MgRh3 (space group Imm2, No. 44), (1 2 1) surface plane by PBEsol → γ_surf 2.12 J/m²